Relaxed structures from a DFT study of BH2 adsorbed on Ir(111) precovered with 1.9 acac per nm²

They can include metastable forms and reference structures, such as a clean host or a free molecule. Learned potentials proposed many of the starting structures, and made any amorphous part.

A slab (BC15H23Ir150O6), relaxed in rev-vdW-DF2 with the first 100 atoms held:
195
Lattice="13.643 0 0 -6.8215 11.8152 0 0 0 30" pbc="T T F"
Ir 1.364 0.788 6
Ir 4.093 0.788 6
Ir 6.821 0.788 6
Ir 9.55 0.788 6
Ir 12.279 0.788 6
Ir 0 3.151 6
Ir 2.729 3.151 6
Ir 5.457 3.151 6
Ir 8.186 3.151 6
Ir 10.914 3.151 6
Ir -1.364 5.514 6
Ir 1.364 5.514 6
Ir 4.093 5.514 6
Ir 6.822 5.514 6
Ir 9.55 5.514 6
Ir -2.729 7.877 6
Ir 0 7.877 6
Ir 2.729 7.877 6
Ir 5.457 7.877 6
Ir 8.186 7.877 6
Ir -4.093 10.24 6
Ir -1.364 10.24 6
Ir 1.364 10.24 6
Ir 4.093 10.24 6
Ir 6.822 10.24 6
Ir 0 0 8.228
Ir 2.729 0 8.228
Ir 5.457 0 8.228
Ir 8.186 0 8.228
Ir 10.914 0 8.228
Ir -1.364 2.363 8.228
Ir 1.364 2.363 8.228
Ir 4.093 2.363 8.228
Ir 6.822 2.363 8.228
Ir 9.55 2.363 8.228
Ir -2.729 4.726 8.228
Ir 0 4.726 8.228
Ir 2.729 4.726 8.228
Ir 5.457 4.726 8.228
Ir 8.186 4.726 8.228
Ir -4.093 7.089 8.228
Ir -1.364 7.089 8.228
Ir 1.364 7.089 8.228
Ir 4.093 7.089 8.228
Ir 6.821 7.089 8.228
Ir -5.457 9.452 8.228
Ir -2.729 9.452 8.228
Ir 0 9.452 8.228
Ir 2.729 9.452 8.228
Ir 5.457 9.452 8.228
Ir 0 1.575 10.456
Ir 2.729 1.575 10.456
Ir 5.457 1.575 10.456
Ir 8.186 1.575 10.456
Ir 10.914 1.575 10.456
Ir -1.364 3.938 10.456
Ir 1.364 3.938 10.456
Ir 4.093 3.938 10.456
Ir 6.822 3.938 10.456
Ir 9.55 3.938 10.456
Ir -2.729 6.301 10.456
Ir 0 6.301 10.456
Ir 2.729 6.301 10.456
Ir 5.457 6.301 10.456
Ir 8.186 6.301 10.456
Ir -4.093 8.665 10.456
Ir -1.364 8.665 10.456
Ir 1.364 8.665 10.456
Ir 4.093 8.665 10.456
Ir 6.821 8.665 10.456
Ir -5.457 11.027 10.456
Ir -2.729 11.027 10.456
Ir 0 11.027 10.456
Ir 2.729 11.027 10.456
Ir 5.457 11.027 10.456
Ir 1.364 0.788 12.684
Ir 4.093 0.788 12.684
Ir 6.821 0.788 12.684
Ir 9.55 0.788 12.684
Ir 12.279 0.788 12.684
Ir 0 3.151 12.684
Ir 2.729 3.151 12.684
Ir 5.457 3.151 12.684
Ir 8.186 3.151 12.684
Ir 10.914 3.151 12.684
Ir -1.364 5.514 12.684
Ir 1.364 5.514 12.684
Ir 4.093 5.514 12.684
Ir 6.822 5.514 12.684
Ir 9.55 5.514 12.684
Ir -2.729 7.877 12.684
Ir 0 7.877 12.684
Ir 2.729 7.877 12.684
Ir 5.457 7.877 12.684
Ir 8.186 7.877 12.684
Ir -4.093 10.24 12.684
Ir -1.364 10.24 12.684
Ir 1.364 10.24 12.684
Ir 4.093 10.24 12.684
Ir 6.822 10.24 12.684
Ir 1.373 2.374 14.884
Ir 4.112 2.371 14.935
Ir 6.809 2.364 14.933
Ir 9.555 2.356 14.907
Ir 12.277 2.355 14.912
Ir -2.723 4.729 14.878
Ir 0.014 4.741 14.909
Ir 2.728 4.737 14.904
Ir 5.448 4.722 14.944
Ir 8.169 4.726 14.909
Ir -1.351 7.099 14.943
Ir 1.365 7.088 14.918
Ir 4.095 7.078 14.929
Ir 6.813 7.077 14.903
Ir 9.542 7.084 14.887
Ir 5.466 9.444 14.941
Ir 8.17 9.44 14.9
Ir -2.719 9.453 14.898
Ir -0.006 9.451 14.912
Ir 2.743 9.454 14.881
Ir -4.081 11.81 14.896
Ir -1.365 11.809 14.9
Ir 1.365 11.814 14.897
Ir 4.089 11.811 14.875
Ir 6.813 11.811 14.92
Ir 2.713 1.546 17.047
Ir 8.214 1.587 17.046
Ir -4.081 8.665 17.035
Ir 0.041 1.598 17.074
Ir 5.48 1.577 17.107
Ir -1.35 3.947 17.072
Ir 4.081 3.913 17.102
Ir 6.863 3.939 17.12
Ir 9.575 3.968 17.068
Ir -2.752 6.286 17.059
Ir -0.025 6.283 17.127
Ir -1.353 8.66 17.129
Ir 1.39 8.705 17.068
Ir 4.081 8.654 17.068
Ir 6.853 8.683 17.13
Ir -5.438 11.045 17.067
Ir 10.927 1.662 17.159
Ir 1.387 3.924 17.184
Ir 2.71 6.342 17.156
Ir 5.458 6.299 17.152
Ir 8.209 6.326 17.184
Ir -2.75 11.012 17.151
Ir 0.009 11.039 17.18
Ir 2.68 10.998 17.173
Ir 5.524 11.014 17.159
B 4.066 11.807 18.445
H 10.865 1.237 18.939
H 5.146 11.154 18.927
O 5.932 1.195 19.04
O 3.57 3.775 19.06
C 2.28 4.271 19.127
C 7.486 6.916 19.13
O 7.298 8.279 19.076
C -0.725 11.645 19.126
O 6.673 3.939 19.198
C 2.404 5.827 19.201
C 6.064 6.249 19.197
O 0.094 6.449 19.222
O -1.633 8.686 19.233
C -2.154 11.023 19.192
C 6.148 4.914 19.797
H 3.304 6.078 19.783
C 1.231 6.479 19.77
H 5.42 6.915 19.796
C -2.185 9.687 19.773
H -2.798 11.716 19.757
H 9.447 7.026 20.012
H 1.502 2.508 20.088
H 1.183 11.799 20.116
C 1.503 3.595 20.246
C 8.48 6.549 20.222
H 0.462 3.946 20.283
H 8.642 5.463 20.277
H 0.405 10.205 20.302
C 0.222 11.288 20.262
H -3.959 9.599 20.922
H 2.042 8.027 20.972
C 1.334 7.188 21.086
C -2.874 9.466 21.084
H 1.994 3.806 21.216
C 5.72 4.681 21.212
H 8.109 6.915 21.199
H -0.215 11.624 21.221
H 4.648 4.912 21.301
H 0.355 7.573 21.396
H 5.891 3.635 21.491
H -2.691 8.452 21.459
H -2.561 10.22 21.822
H 6.263 5.36 21.889
H 1.748 6.519 21.857

A slab (BC15H23Ir150O6), relaxed in rev-vdW-DF2 with the first 100 atoms held:
195
Lattice="13.643 0 0 -6.8215 11.8152 0 0 0 30" pbc="T T F"
Ir 1.364 0.788 6
Ir 4.093 0.788 6
Ir 6.821 0.788 6
Ir 9.55 0.788 6
Ir 12.279 0.788 6
Ir 0 3.151 6
Ir 2.729 3.151 6
Ir 5.457 3.151 6
Ir 8.186 3.151 6
Ir 10.914 3.151 6
Ir -1.364 5.514 6
Ir 1.364 5.514 6
Ir 4.093 5.514 6
Ir 6.822 5.514 6
Ir 9.55 5.514 6
Ir -2.729 7.877 6
Ir 0 7.877 6
Ir 2.729 7.877 6
Ir 5.457 7.877 6
Ir 8.186 7.877 6
Ir -4.093 10.24 6
Ir -1.364 10.24 6
Ir 1.364 10.24 6
Ir 4.093 10.24 6
Ir 6.822 10.24 6
Ir 0 0 8.228
Ir 2.729 0 8.228
Ir 5.457 0 8.228
Ir 8.186 0 8.228
Ir 10.914 0 8.228
Ir -1.364 2.363 8.228
Ir 1.364 2.363 8.228
Ir 4.093 2.363 8.228
Ir 6.822 2.363 8.228
Ir 9.55 2.363 8.228
Ir -2.729 4.726 8.228
Ir 0 4.726 8.228
Ir 2.729 4.726 8.228
Ir 5.457 4.726 8.228
Ir 8.186 4.726 8.228
Ir -4.093 7.089 8.228
Ir -1.364 7.089 8.228
Ir 1.364 7.089 8.228
Ir 4.093 7.089 8.228
Ir 6.821 7.089 8.228
Ir -5.457 9.452 8.228
Ir -2.729 9.452 8.228
Ir 0 9.452 8.228
Ir 2.729 9.452 8.228
Ir 5.457 9.452 8.228
Ir 0 1.575 10.456
Ir 2.729 1.575 10.456
Ir 5.457 1.575 10.456
Ir 8.186 1.575 10.456
Ir 10.914 1.575 10.456
Ir -1.364 3.938 10.456
Ir 1.364 3.938 10.456
Ir 4.093 3.938 10.456
Ir 6.822 3.938 10.456
Ir 9.55 3.938 10.456
Ir -2.729 6.301 10.456
Ir 0 6.301 10.456
Ir 2.729 6.301 10.456
Ir 5.457 6.301 10.456
Ir 8.186 6.301 10.456
Ir -4.093 8.665 10.456
Ir -1.364 8.665 10.456
Ir 1.364 8.665 10.456
Ir 4.093 8.665 10.456
Ir 6.821 8.665 10.456
Ir -5.457 11.027 10.456
Ir -2.729 11.027 10.456
Ir 0 11.027 10.456
Ir 2.729 11.027 10.456
Ir 5.457 11.027 10.456
Ir 1.364 0.788 12.684
Ir 4.093 0.788 12.684
Ir 6.821 0.788 12.684
Ir 9.55 0.788 12.684
Ir 12.279 0.788 12.684
Ir 0 3.151 12.684
Ir 2.729 3.151 12.684
Ir 5.457 3.151 12.684
Ir 8.186 3.151 12.684
Ir 10.914 3.151 12.684
Ir -1.364 5.514 12.684
Ir 1.364 5.514 12.684
Ir 4.093 5.514 12.684
Ir 6.822 5.514 12.684
Ir 9.55 5.514 12.684
Ir -2.729 7.877 12.684
Ir 0 7.877 12.684
Ir 2.729 7.877 12.684
Ir 5.457 7.877 12.684
Ir 8.186 7.877 12.684
Ir -4.093 10.24 12.684
Ir -1.364 10.24 12.684
Ir 1.364 10.24 12.684
Ir 4.093 10.24 12.684
Ir 6.822 10.24 12.684
Ir 8.198 0.003 14.893
Ir -1.362 2.368 14.916
Ir 1.379 2.37 14.932
Ir 4.08 2.363 14.93
Ir 6.822 2.363 14.889
Ir 9.568 2.358 14.904
Ir -2.714 4.738 14.913
Ir -0.001 4.74 14.903
Ir 2.719 4.721 14.943
Ir 5.441 4.725 14.908
Ir 8.191 4.728 14.877
Ir -4.082 7.097 14.944
Ir -1.363 7.086 14.917
Ir 1.367 7.08 14.934
Ir 4.084 7.073 14.903
Ir 6.813 7.084 14.887
Ir -5.452 9.45 14.898
Ir -2.739 9.449 14.913
Ir 0.01 9.45 14.875
Ir 2.753 9.443 14.931
Ir 5.439 9.448 14.914
Ir -4.093 11.809 14.899
Ir -1.374 11.809 14.893
Ir 4.094 11.813 14.878
Ir 6.818 11.805 14.923
Ir 0.015 1.563 17.047
Ir 6.834 8.649 17.036
Ir 2.761 1.579 17.107
Ir 5.51 1.575 17.051
Ir 8.17 1.596 17.068
Ir 1.355 3.92 17.102
Ir 4.138 3.933 17.119
Ir 6.85 3.944 17.069
Ir 9.533 3.942 17.07
Ir -2.754 6.282 17.127
Ir 8.162 6.277 17.06
Ir -4.069 8.659 17.13
Ir -1.337 8.711 17.061
Ir 1.349 8.688 17.078
Ir 4.107 8.662 17.122
Ir -5.452 11.012 17.139
Ir 0.004 11.033 17.077
Ir 5.513 11.006 17.147
Ir 10.912 1.647 17.153
Ir -1.329 3.945 17.188
Ir 2.729 6.294 17.151
Ir 5.478 6.318 17.177
Ir -0.015 6.354 17.157
Ir -2.706 11.04 17.188
Ir 2.642 11.003 17.164
B 4.047 11.792 18.433
H 10.832 1.215 18.933
H 5.114 11.118 18.915
O 3.187 1.196 19.043
O 0.852 3.791 19.061
C -0.438 4.287 19.133
C 4.764 6.904 19.127
O 4.583 8.267 19.064
C -3.46 11.648 19.125
O 3.947 3.933 19.197
C -0.319 5.843 19.202
C 3.34 6.244 19.196
O -2.635 6.446 19.223
O -4.359 8.683 19.231
C -4.888 11.018 19.189
C 3.422 4.908 19.796
H 0.579 6.101 19.784
C -1.498 6.488 19.769
H 2.699 6.913 19.794
C -4.914 9.683 19.771
H -5.535 11.709 19.752
H 6.724 7.019 20.008
H -1.16 2.528 20.143
H -1.545 11.805 20.101
C 5.758 6.539 20.218
C -1.197 3.619 20.269
H -2.248 3.937 20.299
H 5.923 5.454 20.273
H -2.322 10.209 20.295
C -2.504 11.292 20.253
H 6.951 9.569 20.912
H -0.693 8.044 20.966
C -1.398 7.203 21.082
C 8.038 9.459 21.08
H -0.714 3.869 21.234
C 2.997 4.677 21.212
H 5.388 6.905 21.195
H -2.934 11.629 21.216
H 1.931 4.928 21.311
H -2.378 7.586 21.391
H 3.153 3.628 21.488
H 8.238 8.451 21.463
H -5.311 10.224 21.814
H 3.558 5.344 21.888
H -0.981 6.538 21.855

A slab (BC15H23Ir150O6), relaxed in rev-vdW-DF2 with the first 100 atoms held:
195
Lattice="13.643 0 0 -6.8215 11.8152 0 0 0 30" pbc="T T F"
Ir 1.364 0.788 6
Ir 4.093 0.788 6
Ir 6.821 0.788 6
Ir 9.55 0.788 6
Ir 12.279 0.788 6
Ir 0 3.151 6
Ir 2.729 3.151 6
Ir 5.457 3.151 6
Ir 8.186 3.151 6
Ir 10.914 3.151 6
Ir -1.364 5.514 6
Ir 1.364 5.514 6
Ir 4.093 5.514 6
Ir 6.822 5.514 6
Ir 9.55 5.514 6
Ir -2.729 7.877 6
Ir 0 7.877 6
Ir 2.729 7.877 6
Ir 5.457 7.877 6
Ir 8.186 7.877 6
Ir -4.093 10.24 6
Ir -1.364 10.24 6
Ir 1.364 10.24 6
Ir 4.093 10.24 6
Ir 6.822 10.24 6
Ir 0 0 8.228
Ir 2.729 0 8.228
Ir 5.457 0 8.228
Ir 8.186 0 8.228
Ir 10.914 0 8.228
Ir -1.364 2.363 8.228
Ir 1.364 2.363 8.228
Ir 4.093 2.363 8.228
Ir 6.822 2.363 8.228
Ir 9.55 2.363 8.228
Ir -2.729 4.726 8.228
Ir 0 4.726 8.228
Ir 2.729 4.726 8.228
Ir 5.457 4.726 8.228
Ir 8.186 4.726 8.228
Ir -4.093 7.089 8.228
Ir -1.364 7.089 8.228
Ir 1.364 7.089 8.228
Ir 4.093 7.089 8.228
Ir 6.821 7.089 8.228
Ir -5.457 9.452 8.228
Ir -2.729 9.452 8.228
Ir 0 9.452 8.228
Ir 2.729 9.452 8.228
Ir 5.457 9.452 8.228
Ir 0 1.575 10.456
Ir 2.729 1.575 10.456
Ir 5.457 1.575 10.456
Ir 8.186 1.575 10.456
Ir 10.914 1.575 10.456
Ir -1.364 3.938 10.456
Ir 1.364 3.938 10.456
Ir 4.093 3.938 10.456
Ir 6.822 3.938 10.456
Ir 9.55 3.938 10.456
Ir -2.729 6.301 10.456
Ir 0 6.301 10.456
Ir 2.729 6.301 10.456
Ir 5.457 6.301 10.456
Ir 8.186 6.301 10.456
Ir -4.093 8.665 10.456
Ir -1.364 8.665 10.456
Ir 1.364 8.665 10.456
Ir 4.093 8.665 10.456
Ir 6.821 8.665 10.456
Ir -5.457 11.027 10.456
Ir -2.729 11.027 10.456
Ir 0 11.027 10.456
Ir 2.729 11.027 10.456
Ir 5.457 11.027 10.456
Ir 1.364 0.788 12.684
Ir 4.093 0.788 12.684
Ir 6.821 0.788 12.684
Ir 9.55 0.788 12.684
Ir 12.279 0.788 12.684
Ir 0 3.151 12.684
Ir 2.729 3.151 12.684
Ir 5.457 3.151 12.684
Ir 8.186 3.151 12.684
Ir 10.914 3.151 12.684
Ir -1.364 5.514 12.684
Ir 1.364 5.514 12.684
Ir 4.093 5.514 12.684
Ir 6.822 5.514 12.684
Ir 9.55 5.514 12.684
Ir -2.729 7.877 12.684
Ir 0 7.877 12.684
Ir 2.729 7.877 12.684
Ir 5.457 7.877 12.684
Ir 8.186 7.877 12.684
Ir -4.093 10.24 12.684
Ir -1.364 10.24 12.684
Ir 1.364 10.24 12.684
Ir 4.093 10.24 12.684
Ir 6.822 10.24 12.684
Ir 2.741 0.014 14.909
Ir 5.455 0.005 14.905
Ir 1.373 2.368 14.938
Ir 4.09 2.36 14.911
Ir 6.814 2.377 14.924
Ir 9.544 2.368 14.91
Ir 12.265 2.356 14.909
Ir 0.002 4.726 14.906
Ir 2.714 4.722 14.908
Ir 5.479 4.716 14.912
Ir 8.19 4.734 14.906
Ir 10.904 4.737 14.906
Ir -4.085 7.084 14.914
Ir -1.367 7.078 14.929
Ir 1.362 7.078 14.905
Ir 4.086 7.079 14.889
Ir 6.835 7.084 14.906
Ir 2.727 9.443 14.91
Ir -5.448 9.451 14.876
Ir -2.713 9.459 14.889
Ir 0.023 9.457 14.93
Ir 5.458 9.454 14.903
Ir 1.355 11.812 14.92
Ir 4.084 11.812 14.871
Ir 6.81 11.808 14.913
Ir 8.174 1.561 17.047
Ir -1.372 8.649 17.045
Ir 2.712 1.549 17.128
Ir 0.003 1.575 17.059
Ir 5.441 1.585 17.131
Ir -1.383 3.933 17.059
Ir 1.373 3.93 17.13
Ir 6.795 3.928 17.137
Ir 4.1 3.981 17.054
Ir -2.719 6.294 17.131
Ir -0.003 6.286 17.137
Ir 5.454 6.31 17.066
Ir 4.134 8.641 17.052
Ir -4.09 8.694 17.064
Ir 1.403 8.673 17.122
Ir 6.842 8.659 17.07
Ir -5.431 11.008 17.071
Ir 0.019 11.004 17.125
Ir 2.705 11.007 17.148
Ir 10.918 1.643 17.155
Ir 9.515 3.939 17.185
Ir 2.743 6.309 17.188
Ir 8.188 6.343 17.171
Ir -2.714 11.001 17.184
Ir 5.537 10.988 17.168
B 4.07 11.791 18.444
H 10.88 1.22 18.934
H 5.161 11.135 18.922
O 7.362 3.735 19.076
C 8.639 4.256 19.139
C 1.992 6.911 19.133
O 1.836 8.274 19.06
O -0.557 10.798 19.058
C -1.815 11.353 19.129
C 5.184 1.081 19.183
O 2.888 1.758 19.226
O 1.09 3.953 19.224
C 8.496 5.812 19.209
C 0.562 6.289 19.189
O -2.841 6.475 19.253
H 6.114 1.32 19.724
C 4.046 1.803 19.734
H -0.093 6.979 19.744
C 0.524 4.949 19.759
H 7.585 6.042 19.784
C 9.658 6.474 19.793
H 3.911 7.042 20.103
H -2.649 9.626 20.095
H 9.374 2.509 20.16
C 9.411 3.601 20.273
H 10.464 3.917 20.282
H 3.122 5.451 20.285
C 2.948 6.535 20.255
C -2.619 10.713 20.25
H -3.648 11.097 20.281
H 4.991 3.39 20.763
C 4.227 2.62 20.974
H -1.202 5.087 20.986
H 8.841 8.017 20.994
C -0.166 4.72 21.068
C -4.117 7.16 21.118
H 8.942 3.863 21.24
H 2.525 6.869 21.222
H -2.12 10.915 21.217
H 3.284 3.094 21.273
H -0.159 3.657 21.337
H -3.145 7.523 21.474
H 4.623 1.997 21.791
H 0.32 5.317 21.858
H 9.066 6.488 21.859
